| crystal | symmetry | case | method | remark | result |
|---|---|---|---|---|---|
| V-Ir-Ni compound V6IrNi | Pm-3 | cobalt-for-iridium substitution (Co_Ir), 1/4 substitution | DFT-r2SCAN | - | substitution energy 1.56 eV |
| CdGePAs (010) surface | Cc | 4.1 Å thick film | N12 | - | ionisation energy 5.19 eV |
| Mg-Rh-Al compound Mg2Rh2Al | P4/mbm | neutral antisite rhodium on the aluminum sublattice (RhAl), 40-atom host supercell, chemical potentials taken from the elemental phases | DFT-PBEsol | - | formation enthalpy 2.41 eV |
| Zr-Rh-Au compound Zr2Rh2Au | P4/mbm | (100) surface, 3.7 Å thick film | DFT-HSE06 | - | density of electronic states g(E) within roughly 0.2 eV on either side of the Fermi level 0.877 states/eV per atom |
| SrPd3CuB | P6/mmm | Ag substituting for Pd, 1 in 18 | DFT-HSE06 | - | density of electronic states g(E) within roughly 0.4 eV on either side of the Fermi level 0.264 states/eV per atom |
| W-Mo compound W5Mo7 | C2/m | niobium-for-tungsten substitution (NbW) (next to 6 Mo and 2 W), 1/15 substitution | DFT-HSE06 | doubtful | density of electronic states g(E) within roughly 0.4 eV on either side of the Fermi level 0.386 states/eV per atom |
| Zr2RuPd | P4/mmm | neutral Zr-on-Pd antisite, 32-atom cell | DFT-r2SCAN | - | mean radial displacement of the defect's first coordination shell (positive outward) 0.028 Å; max. displacement of host atoms 0.043 Å |
| tin gallium fluoride SnGaF5 | C2/c | gold-for-tin substitution (AuSn), 1/4 substitution | AM05 | - | total spin moment per cell 1 μ_B; largest atomic spin magnetic moment 0.505 μ_B |
| hafnium titanium platinum selenide HfTiPt2Se8 | C2 | two-dimensional crystal, number of layers: 2 | TASK | doubtful: the cells may differ in a second way, such as a distortion that only some of them made, so their differences needn't come from the stated change | ionisation energy 5.76 eV |
| AlSiS3 | P-31m | - | Hartree-Fock | - | calculated energy gap 8.94 eV |
| TiPt2Se3Te3 | P3m1 | - | r²SCAN+D3(BJ) | - | lattice parameter a 3.855 Å; lattice constant c 16.53 Å |
| monoclinic Cu2SiS3 (010) surface | Cc | 16.6 Å thick film | DFT-r2SCAN | - | ionisation energy 5.42 eV |
| Sr4SbTe2Cl (100) surface | I4/mmm | 9.8 Å thick film | SevenNet-0 (machine-learned potential) | - | surface energy σ 0.23 J m-2 |
| CoNiCu3 | Imm2 | - | DFT-r2SCAN | - | magnetization M 0.48 μB/atom |
| Sc4Al2As5Se | P1 | - | DFT-PBEsol | - | density of electronic states g(E) within roughly 0.4 eV on either side of the Fermi level 0.344 states/eV per atom; polycrystalline shear modulus in the Voigt-Reuss-Hill approximation 43.16 GPa; Hill-averaged Young's modulus 110.0 GPa; E_mix (ref. Sc6As5Se and Al6As5Se, both C2/m) 91.08 meV/atom; ν (Hill average) 0.274; aggregate compressional wave velocity V_P 5.329 km s⁻¹ |
| Li2WPd9 | P4/mmm | - | TASK | - | density of electronic states g(E) within roughly 0.4 eV on either side of the Fermi level 0.716 states/eV per atom |